First-principles data

HSE06 gives V_O defect in the interface region of a-Al2O3 on a-SiO2 (1.4 Å into the amorphous SiO2 from interface 2, at a site bonded to 1 Al + 1 Si) (remark: one site in one model; a metastable level; not converged with the cell's size; this method missed its lab check; includes rebonding) a vertical transition level relative to the a-Al2O3 valence band maximum, q = +1 → 0 of 5.43 eV, a relaxation energy after the vertical transition from charge +1 to 0 of 3.03 eV, a vertical transition level relative to the a-Al2O3 valence band maximum, q = 0 → +1 of 0.05 eV, a relaxation energy after the vertical transition from charge 0 to +1 of 2.35 eV and a mass-weighted displacement ΔQ between charge states +1 and 0 of 25.1 amu^½ Å.